First-principles data

Formula	Symmetry	System	Functional	Remark	Result	experimental value
orthorhombic dicalcium germanide	-	-	HSE06	-	calculated direct band gap 0.71 eV	-
MgBe2Te3	Imm2	-	r2SCAN+rVV10	-	total magnetic moment per atom 0.00 μ_B/atom	-
SnHf3O8	P1	-	PBE0	-	calculated direct band gap 6.19 eV; D_calc 9.29 g/cm³; E_compound − E_competing phases 35 meV per atom	-
Hg2La5 (1 0 0) surface	C2/c	-	r²SCAN	-	surface formation energy 0.81 J/m^2	-
wurtz-stannite GaCd2AgS4 (0 1 0) surface	-	-	r²SCAN	-	surface formation energy 0.40 J/m^2	-
MgGeP2	I-42d	-	r²SCAN	-	phonon thermal conductivity κph in the direction where it is highest, from the Boltzmann equation with r2SCAN at 300 K 25.80 W/(m·K); r2SCAN isotope effect P = (κ_pure − κ_nat)/κ_nat on the lattice thermal conductivity at 300 K 5.63 %	-
TiSnO4	P-421m	-	HSE06	without LO-TO splitting	highest phonon wavenumber at q = 0 (without LO–TO splitting) 800 cm-1	-
La3InTe6	P-1	-	r²SCAN	-	high-frequency dielectric constant 10.66	-
ZrMnO3	R3c	temperature: 300, grain: 20	r2SCAN+U	without scattering by spins	largest principal value of the r2SCAN+U BTE lattice thermal conductivity tensor at 300 K 7.62 W/(m·K); r2SCAN+U BTE mean phonon thermal conductivity at 300 K neglecting phonon-isotope scattering 7.17 W/(m·K); lattice thermal conductivity along the a axis at 300 K from the Boltzmann transport equation with r2SCAN+U 6.91 W/(m·K); κ_lat,b (300 K, BTE, r²SCAN+U) 6.91 W/(m·K); r²SCAN+U Boltzmann transport lattice thermal conductivity κ_lat along [001] at 300 K 7.62 W/(m·K)	-
Hg2LaTe (0 1 0) surface	Cmcm	-	r2SCAN+rVV10	-	surface formation energy 0.65 J/m^2	-
Gd2Mo3O12	C2/c	-	r2SCAN+U+rVV10	-	incompressibility 81 GPa	-
tantalum disulfide	P63mc	-	vdW-DF3-opt2	-	D_calc 7.13 g/cm³; E_compound − E_competing phases -5 meV per atom; density of states at the Fermi energy 0.79 per eV per atom	TaS2 (hexagonal, P63/mmc): density 6.86 g/cm³